Simulation summary

Formula	Symmetry	Case	Theory	Remark	Result
otherwise H-covered Si(110)	-	band of the bend of SiH bonded to three Si (4 modes per cell) beside the reacting site before the step SiH3CH3(g) → SiH3* + CH3* (at two bonded surface atoms (bare Si and bare Si)), 1.3 nm² cell	rev-vdW-DF2	-	mean harmonic wavenumber weighted by IR intensity 607 cm^-1
β-Si3N4(0001) with 6.0 NH2 and 6.0 NH per nm²	-	band of the Hf-N stretch of NH2 bonded to Hf and N (mixed with the symmetric Hf-N stretch of NH2 bonded to Hf and Si; one mode per cell) at the reacting site after the step N-HfCl3* + N2H4 → N-HfCl2(NHNH2)* + HCl (earlier: HfCl4 binds at N-H and loses Cl as HCl), 1.5 nm² cell	rev-vdW-DF2	such values missed their lab check in r2SCAN+rVV10; the product may have lower forms; less sure, as it couples to atoms that were held	harmonic vibrational frequency 313 cm^-1
α-cristobalite SiO2(101) with 4.9 single silanols per nm²	-	band of the C-C stretch of CH3 bonded to C (one mode per cell) at the reacting site after the step O-SiMe3* + ZnEt2 → O-ZnEt* + SiMe3Et (earlier: SiMe3(NMe2) binds at O-H and loses NMe2 as HNMe2), 1.6 nm² cell	rev-vdW-DF2	such values missed their lab check in r2SCAN+rVV10; the product may have lower forms	harmonic vibrational frequency 993 cm^-1
amorphous InGaZnO4 with 6.9 OH per nm²	-	band of the Al-O stretch of OH bonded to Al and In (mixed with the Al-O stretch of OH bonded to Al and Zn; one mode per cell) at the reacting site after the step O-AlCl2* + H2O → O-AlCl(OH)* + HCl (earlier: AlCl3 monomer binds at O-H and loses Cl as HCl), 1.2 nm² cell	rev-vdW-DF2	such values missed their lab check in r2SCAN+rVV10; one small patch, and a learned potential made the glass; the product may have lower forms	harmonic vibrational frequency 644 cm^-1
aluminum nitride (AlN)	-	Si at the Al position complexed with Ge at the Al position (Si(Al)–Ge(Al)), charge -2, Cs symmetry, local vibrational mode: the only one, mainly a stretch of N-Si	r2SCAN	-	harmonic frequency 1058 cm^-1; harmonic vibrational frequency (72-site supercell, single k-point) 1031 cm^-1; ω_harm (defect ²⁸Si → ³⁰Si) 1051 cm^-1; harmonic frequency ω with nitrogen-15 substituted for one nitrogen-14 atom at a distance of 1.65 Å from the defect's silicon 1033 cm^-1
germanium (Ge)	-	F interstitial complexed with C at a substitutional site (Fᵢ–C(Ge)), at the measured lattice, charge -1, C2v symmetry, local vibrational mode: the highest of 3	r2SCAN	the cell may be too small	harmonic frequency 555 cm^-1; harmonic vibrational frequency (64-site supercell, single k-point) 558 cm^-1; harmonic frequency with ¹³C substituted for ¹²C at the defect C atom 535 cm^-1
hydroxylated α-Al2O3(0001), with 15.3 bridging OH per nm²	-	band of the umbrella of CH3 bonded to N (2 modes per cell) at the reacting site before the step O-H* + O-SiMe2(NMe2)* → (O)2SiMe2* + HNMe2 (earlier: SiMe2(NMe2)2 binds at O-H and loses NMe2 as HNMe2), 1.4 nm² cell	PBEsol	such values missed their lab check in r2SCAN+rVV10	mean harmonic wavenumber weighted by IR intensity 1370 cm^-1
gallium(III) nitride (GaN)	-	Zn at the Ga position complexed with S at the N position (Zn(Ga)–S(N)), charge 0, Cs symmetry, local vibrational mode: the highest of 3, mainly a stretch of Ga-S, in a phonon gap	RPBE at r2SCAN's lattice	its lab check passed, but had no case like this	harmonic frequency 410 cm^-1
4H-silicon carbide	No. 186	O interstitial complexed with the C self-interstitial (Oᵢ–Cᵢ), 4H polytype, charge -2, C1 symmetry, local vibrational mode: the 2nd highest of 4 found about its light atoms	r2SCAN	-	harmonic frequency 1106 cm^-1; harmonic frequency with ¹³C substituted for ¹²C at the defect C atom 1090 cm^-1; ¹⁸O-labelled mode wavenumber in the harmonic approximation (label replacing the ¹⁶O of the defect) 1103 cm^-1; harmonic vibrational frequency with carbon-13 substituted for carbon-12 at a neighboring site 1.47 Å from the defect's carbon atom 1090 cm^-1
zinc-blende InP	F-43m	P on In's site next to interstitial H, charge +1, C3v symmetry, local vibrational mode: the 2nd highest of 9 found about its light atoms, a bend or wag of H across its bond to P, 2-fold degenerate	HSE06 at r2SCAN's lattice	further local modes may be missing	harmonic vibrational frequency (64-site supercell, single k-point) 738 cm^-1
bare Ru(0001)	-	loss peak (mostly the symmetric N-H stretch of NH2 bonded to two Ru) in the infrared difference spectrum (after less before, reacting groups only, field normal to the surface, 20 cm-1 line width) of the step NH2* → NH* + H* (earlier: NH2 is adsorbed alone), 1.0 nm² cell	r2SCAN+rVV10	such values missed their lab check in r2SCAN+rVV10; the product may have lower forms	harmonic vibrational frequency 3405 cm^-1
hexagonal-phase La₂O₃(0001), bare	-	gain peak (mostly the antisymmetric deformation of CH3 bonded to Si; the higher in wavenumber of 2 such) in the infrared difference spectrum (after less before, reacting groups only, field normal to the surface, 20 cm-1 line width) of the step SiMe3(NMe2) → SiMe3* + NMe2*, cell covering 1.2 square nanometres	r2SCAN+rVV10	such values missed their lab check in r2SCAN+rVV10; the product may have lower forms	harmonic vibrational frequency 1475 cm^-1